Crystal & Symmetry & Case & Theory & Remark & Result \\
\hline
Mo-Al compound Mo3Al & Pm-3n & Ru_Al center, element-rich limits at μ_i = μ_i(pure element) or where a vacancy formation energy reaches zero, other compounds neglected & PBEsol on r2SCAN geometries & not checked against measurements & solution energy of Ru under Mo-rich conditions, relative to bulk Ru 0.66 eV; solution energy of Ru under Al-rich conditions, relative to bulk Ru 1.61 eV \\
amorphous MgSiO3 with one added Ir atom & - & q = -1, midgap Fermi level, mean over the most stable site in each supercell & HSE06 on r2SCAN geometries & not checked against measurements; a learned potential made the glass & solution energy with a gas-phase Ir atom as reference -1.76 eV \\
titanium silicide TiSi2 & Fddd & Ir_Si center, element-rich limits at μ_i = μ_i(pure element) or where a vacancy formation energy reaches zero, other compounds neglected & optB86b-vdW on r2SCAN geometries & not checked against measurements & solution energy of Ir under Ti-rich conditions, relative to bulk Ir 0.11 eV; solution energy of Ir under Si-rich conditions, relative to bulk Ir 0.93 eV \\
cobalt silicide CoSi2 & Fm-3m & Cd_i center & optB86b-vdW on r2SCAN geometries & not checked against measurements; it pushes an atom of Co off its site & dissolution energy of Cd, referenced to bulk Cd 3.27 eV \\
beryllium interstitial in hydrogenated silicon nitride glass (SiN:H), 20 at.% hydrogen & - & q = +2, midgap Fermi level, mean over the most stable site in each supercell & DD-PBE0 on r2SCAN geometries & not checked against measurements; the glass is a bond-switching model & solution energy with a gas-phase Be atom as reference -3.36 eV \\
amorphous Na2Si2O5 with one added Rh atom & - & charge state 0, averaged over the lowest-energy site in each cell & r2SCAN+rVV10 on r2SCAN geometries & not checked against measurements; a learned potential made the glass & heat of solution relative to bulk Rh 3.12 eV; solution energy with a gas-phase Rh atom as reference -2.66 eV \\
niobium nitride Nb4N3 & I4/mmm & Ga_N center, lowest-energy inequivalent site & optB86b-vdW on r2SCAN geometries & not checked against measurements & Ga impurity formation energy, referenced to bulk Ga and N2 6.41 eV \\
molybdenum carbide Mo2C & Pbcn & bound B–vacancy pair, with the vacancy on the Mo site,, B with 1 C and 4 Mo neighbors, incl. vacancy formation, μ_B from α-rhombohedral B, μ_Mo from pure Mo & r2SCAN+rVV10 on rescaled r2SCAN geometries & not checked against measurements & E_sol (no ZPE) 2.46 eV \\
extra Rh atom in borophosphosilicate glass with 3 B and 2 P per 14 Si & - & q = -1, midgap Fermi level, mean over the most stable site in each supercell & r²SCAN & not checked against measurements; the glass is a bond-switching model & heat of solution relative to bulk Rh 4.03 eV; solution energy with a gas-phase Rh atom as reference -1.38 eV \\
RhAl & Pm-3m & P trapped at a vacancy of Rh, P next to 8 Al and 6 Rh, including the vacancy's formation, P taken from P2 gas, removed Rh referred to the pure element & r²SCAN & not checked against measurements & E_sol (no ZPE) 2.87 eV; dissolution energy including zero-point vibrational energy 2.88 eV \\
tantalum silicide TaSi2 & P6_222 & Cd_Ta center, element-rich limits at μ_i = μ_i(pure element) or where a vacancy formation energy reaches zero, other compounds neglected & RPBE on r2SCAN geometries & not checked against measurements & solution energy of Cd under Ta-rich conditions, relative to bulk Cd 4.42 eV; solution energy of Cd under Si-rich conditions, relative to bulk Cd 3.08 eV \\
amorphous Zn2SiO4 with one added Ca atom & - & charge state 0, averaged over the lowest-energy site in each cell & HSE06 on r2SCAN geometries & not checked against measurements; a learned potential made the glass; charge or spin leaves the guest in some cells; the glass settled further in some cells & solution energy with a gas-phase Ca atom as reference -4.29 eV \\
molybdenum nitride MoN & Pnma & Fe_N center, element-rich limits at μ_i = μ_i(pure element) or where a vacancy formation energy reaches zero, other compounds neglected & RPBE on r2SCAN geometries & not checked against measurements; the perfect host can distort, which makes this less sure & solution energy of Fe under Mo-rich conditions, relative to bulk Fe 3.87 eV; solution energy of Fe under N-rich conditions, relative to bulk Fe 4.30 eV \\
molybdenum silicide Mo3Si & Pm-3n & Sn_i center & RPBE on r2SCAN geometries & not checked against measurements; it pushes an atom of Si off its site & dissolution energy of Sn, referenced to bulk Sn 7.13 eV \\
niobium carbide NbC & Fm-3m & Cr_Nb center, element-rich limits at μ_i = μ_i(pure element) or where a vacancy formation energy reaches zero, other compounds neglected & r²SCAN & not checked against measurements & solution energy of Cr under Nb-rich conditions, relative to bulk Cr 0.36 eV; solution energy of Cr under C-rich conditions, relative to bulk Cr 0.29 eV \\
Ti2AlN & P63/mmc & Pt on Al's site & PBEsol on r2SCAN geometries & not checked against measurements & solution energy of Pt relative to bulk Pt and bulk Al -0.70 eV \\